transition-state theory on RPBE//r2SCAN+rVV10 run on otherwise H-covered 3C-SiC(001)-2×1, reaction SiH3CH3(g) → SiH2CH3* + H* (dissociative adsorption) at the two atoms of one dimer (bare Si and bare Si), 1.52 nm² cell (remark: r2SCAN+rVV10 missed its lab check on barriers) finished: base-10 logarithm of the per-site rate (s⁻¹, per free site) of barrier crossing from the gas at 1 Torr and 1100 °C = 0.6, base-10 logarithm of the per-site rate (s⁻¹, per free site) of barrier crossing from the gas at 1 Torr and 1350 °C = 0.9, base-10 logarithm of the per-site rate (s⁻¹, per free site) of barrier crossing from the gas at 1 Torr and 1600 °C = 1.1
transition-state theory on r2SCAN+rVV10 run on (101) face of α-cristobalite (SiO2) bearing 4.9 single silanols (≡Si–OH) per square nanometre, reaction O-GaEt(OH)* + H2O → O-Ga(OH)2* + C2H6 (co-reactant's ligand exchange; following O-H* + GaEt3 → O-GaEt2* + C2H6 and then O-GaEt2* + H2O → O-GaEt(OH)* + C2H6; the grafted Ga is bonded to one O and one OH of the surface), 1.63 nm² cell (remark: this method missed its lab check on barriers; a higher saddle may lie on the way) finished: log10 reaction rate (s⁻¹ per free site, from the gas, 1 Torr, 200 °C) = -6.1, log10 reaction rate (s⁻¹ per free site, from the gas, 1 Torr, 300 °C) = -4.6, log10 reaction rate (s⁻¹ per free site, from the gas, 1 Torr, 400 °C) = -3.6, base-10 logarithm of the forward reaction rate constant (s⁻¹) from the adsorbed complex at 100 °C = -9.8, base-10 logarithm of the forward reaction rate constant (s⁻¹) from the adsorbed complex at 200 °C = -4.8, base-10 logarithm of the forward reaction rate constant (s⁻¹) from the adsorbed complex at 300 °C = -1.6
transition-state theory on r2SCAN+rVV10 run on hydroxyl-terminated α-Al2O3(0001), 15.3 bridging OH per nm², reaction O-AlBr2* + H2O → O-AlBr(OH)* + HBr (co-reactant's ligand exchange; following O-H* + AlBr3 → O-AlBr2* + HBr; the grafted Al is bonded to one O and two OH of the surface), 1.37 nm² cell (remark: this method missed its lab check on barriers; a lower path may exist; the products lie above the transition state; the saddle may be that of another motion) finished: base-10 logarithm of the per-site rate (s⁻¹, per free site) of barrier crossing from the gas at 1 Torr and 300 °C = 5.0, base-10 logarithm of the per-site rate (s⁻¹, per free site) of barrier crossing from the gas at 1 Torr and 400 °C = 4.8, log10 of the surface reaction rate constant in s⁻¹, starting from the adsorbed state, at 100 °C = 6.4, log10 of the surface reaction rate constant in s⁻¹, starting from the adsorbed state, at 200 °C = 7.9, log10 of the surface reaction rate constant in s⁻¹, starting from the adsorbed state, at 300 °C = 9.0, log10 of the surface reaction rate constant in s⁻¹, starting from the adsorbed state, at 400 °C = 9.7
transition-state theory on HSE06-D3(BJ)//r2SCAN+rVV10 with a ωB97M-V cluster correction run on diamond(100)-(2×1), with one F on each dimer atom, etch step (*C)2(*CF)CF + F(g) → (*C)(*CF)CF2 + *C• (F• breaking the C-C back bond), 1.01 nm² cell (remark: r2SCAN+rVV10 missed its lab check on barriers; semilocal DFT tends to lower or remove radicals' barriers) finished: log10 of the rate per empty site in s⁻¹ for gas-phase reactant at 1 Torr crossing the barrier at 25 °C = -50.9, log10 of the rate per empty site in s⁻¹ for gas-phase reactant at 1 Torr crossing the barrier at 250 °C = -27.5, log10 of the rate per empty site in s⁻¹ for gas-phase reactant at 1 Torr crossing the barrier at 600 °C = -15.0
transition-state theory on RPBE//r2SCAN+rVV10 run on H-saturated Si(100)-2×1 (two H per dimer, one on each Si), reaction Si-H* + PCl3 → Si-PCl2* + HCl (ligand exchange on a hydrogen-ended surface), 1.18 nm² cell (remark: not checked against measurements; a lower path may exist) finished: log10 reaction rate (s⁻¹ per free site, from the gas, 1 Torr, 100 °C) = -27.6, log10 reaction rate (s⁻¹ per free site, from the gas, 1 Torr, 200 °C) = -21.4, log10 reaction rate (s⁻¹ per free site, from the gas, 1 Torr, 300 °C) = -17.3, log10 reaction rate (s⁻¹ per free site, from the gas, 1 Torr, 400 °C) = -14.4
transition-state theory on HSE06-D3(BJ)//r2SCAN+rVV10 run on otherwise clean (10-10)-oriented AlN surface, reaction H2O(g) + Cl* → OH* + HCl(g) (exchange with a surface group; the molecule's H atom bonds to the surface group's Cl atom, and the rest of the molecule stays on the surface) at a surface Al atom, a neighbouring N bears H, 1.23 nm² cell (remark: not checked against measurements; a barrierless path may exist; the products lie above the transition state; the saddle may be that of another motion) finished: base-10 logarithm of the per-site rate (s⁻¹, per free site) of barrier crossing from the gas at 1 Torr and 1100 °C = 1.6, base-10 logarithm of the per-site rate (s⁻¹, per free site) of barrier crossing from the gas at 1 Torr and 1350 °C = 2.0, base-10 logarithm of the per-site rate (s⁻¹, per free site) of barrier crossing from the gas at 1 Torr and 1600 °C = 2.2
transition-state theory on RPBE//r2SCAN+rVV10 run on clean InN(11-20), reaction H2O(g) → OH* + H* (dissociative adsorption; OH goes to the In atom and H to the N atom) at two bonded surface atoms (bare In and bare N), 1.40 nm² cell (remark: r2SCAN+rVV10 missed its lab check on barriers; a higher saddle may lie on the way) finished: base-10 logarithm of the per-site rate (s⁻¹, per free site) of barrier crossing from the gas at 1 Torr and 550 °C = 2.5, base-10 logarithm of the per-site rate (s⁻¹, per free site) of barrier crossing from the gas at 1 Torr and 700 °C = 2.6, log10 of the surface reaction rate constant in s⁻¹, starting from the adsorbed state, at 400 °C = 7.8, log10 of the surface reaction rate constant in s⁻¹, starting from the adsorbed state, at 550 °C = 8.9, log10 of the surface reaction rate constant in s⁻¹, starting from the adsorbed state, at 700 °C = 9.6
transition-state theory on HSE06-D3(BJ)//r2SCAN+rVV10 with a CCSD(T) cluster correction run on β-Si3N4(0001) with 6.0 NH2 and 6.0 NH per nm², reaction N-SiH(NH2)2* + NH3 → N-Si(NH2)3* + H2 (co-reactant's ligand exchange; following N-H* + SiH2Cl2 → N-SiH2Cl* + HCl and then N-SiH2Cl* + NH3 → N-SiH2(NH2)* + HCl and then N-SiH2(NH2)* + NH3 → N-SiH(NH2)2* + H2; the grafted Si is bonded to one NH of the surface), 1.50 nm² cell (remark: r2SCAN+rVV10 missed its lab check on barriers; a higher saddle may lie on the way) finished: log10 reaction rate (s⁻¹ per free site, from the gas, 1 Torr, 100 °C) = -17.5, log10 reaction rate (s⁻¹ per free site, from the gas, 1 Torr, 200 °C) = -13.4, log10 reaction rate (s⁻¹ per free site, from the gas, 1 Torr, 300 °C) = -10.7, log10 reaction rate (s⁻¹ per free site, from the gas, 1 Torr, 400 °C) = -8.8, base-10 logarithm of the forward reaction rate constant (s⁻¹) from the adsorbed complex at 100 °C = -12.1, base-10 logarithm of the forward reaction rate constant (s⁻¹) from the adsorbed complex at 200 °C = -7.2
transition-state theory on HSE06-D3(BJ)//r2SCAN+rVV10 run on Ge(111), with one F on each top Ge atom, etch step Cl2(g) → Cl (on a further Ge) + Cl (on a further Ge), with the surface's Ge-Ge and Ge-Ge parted, and Ge-F formed (the first reaction of Cl2 near the Ge-Ge back bond of (*Ge)GeF3; once the site has reacted with 2 F2), 1.25 nm² cell (remark: r2SCAN+rVV10 missed its lab check on barriers; an adsorbed atom starts beneath the surface; another bond may react more easily) finished: log10 of the rate per empty site in s⁻¹ for gas-phase reactant at 1 Torr crossing the barrier at 25 °C = -16.9, log10 of the rate per empty site in s⁻¹ for gas-phase reactant at 1 Torr crossing the barrier at 250 °C = -8.6, log10 of the rate per empty site in s⁻¹ for gas-phase reactant at 1 Torr crossing the barrier at 600 °C = -4.0, log10 of the surface reaction rate constant in s⁻¹ at 25 °C, from the adsorbed state = -8.8, log10 of the surface reaction rate constant in s⁻¹ at 250 °C, from the adsorbed state = 0.3
transition-state theory on ωB97M-V//r2SCAN+rVV10 run on hydroxylated wurtzite ZnO(0001), with 5.6 bridging OH per nm², reaction O-SnCl3* + H2O → O-SnCl2(OH)* + HCl (co-reactant's ligand exchange; following O-H* + SnCl4 → O-SnCl3* + HCl; the grafted Sn is bonded to one O and one OH of the surface), 1.08 nm² cell (remark: r2SCAN+rVV10 missed its lab check on barriers; a higher saddle may lie on the way; the barrier may be largely the molecule's release from another site; the polar slab has an unscreened field; the products lie above the transition state; the saddle may be that of another motion) finished: base-10 logarithm of the per-site rate (s⁻¹, per free site) of barrier crossing from the gas at 1 Torr and 300 °C = -0.1, base-10 logarithm of the per-site rate (s⁻¹, per free site) of barrier crossing from the gas at 1 Torr and 400 °C = 0.3, log10 of the surface reaction rate constant in s⁻¹, starting from the adsorbed state, at 100 °C = -6.0, log10 of the surface reaction rate constant in s⁻¹, starting from the adsorbed state, at 200 °C = -1.8, log10 of the surface reaction rate constant in s⁻¹, starting from the adsorbed state, at 300 °C = 1.0, log10 of the surface reaction rate constant in s⁻¹, starting from the adsorbed state, at 400 °C = 2.9
transition-state theory on rev-vdW-DF2//r2SCAN+rVV10 run on Si0.5Ge0.5(100)-2×1 with one H saturating the dangling bond of each dimer atom, etch step (*Ge)(*Si)(*SiH)GeH + H2O(g) → (*Si)(*SiH)GeH(OH) + *GeH (H2O breaking the Ge-Ge back bond), at the Ge that starts bonded to H at 1.54, Si at 2.40, Si at 2.46 and Ge at 2.44 Å, whose 2.44 Å bond breaks, 1.22 nm² cell (remark: r2SCAN+rVV10 missed its lab check on barriers; one random arrangement of the alloy) finished: log10 reaction rate (s⁻¹ per free site, from gas, 1 Torr, 25 °C) = -21.3, log10 reaction rate (s⁻¹ per free site, from gas, 1 Torr, 250 °C) = -11.2, log10 reaction rate (s⁻¹ per free site, from gas, 1 Torr, 600 °C) = -5.6, log10 k (k in s⁻¹, reaction from the adsorbed state, 25 °C) = -15.2, log10 k (k in s⁻¹, reaction from the adsorbed state, 250 °C) = -3.9
transition-state theory on HSE06-D3(BJ)//r2SCAN+rVV10 run on LaF3 (0001), ligand transfer F* + Ga(CH3)3 → CH3* + GaF(CH3)2, which hands CH3 to a top La atom (originally bonded to 9 F), 1.33 nm² cell (remark: r2SCAN+rVV10 missed its lab check on barriers; a higher saddle may lie on the way; a lower path may exist; the products lie above the transition state) finished: log10 of the rate per empty site in s⁻¹ for gas-phase reactant at 1 Torr crossing the barrier at 150 °C = -9.9, log10 of the rate per empty site in s⁻¹ for gas-phase reactant at 1 Torr crossing the barrier at 250 °C = -8.2, log10 of the rate per empty site in s⁻¹ for gas-phase reactant at 1 Torr crossing the barrier at 350 °C = -7.0, log10 of the surface reaction rate constant in s⁻¹ at 150 °C, from the adsorbed state = -9.2, log10 of the surface reaction rate constant in s⁻¹ at 250 °C, from the adsorbed state = -5.2, log10 of the surface reaction rate constant in s⁻¹ at 350 °C, from the adsorbed state = -2.4